DFT results

Calculations on GaSb2BAs4 (No. 156) with DFT-PBEsol yield a lowest optical phonon at the zone centre (negative if imaginary) of -32.00 cm⁻¹.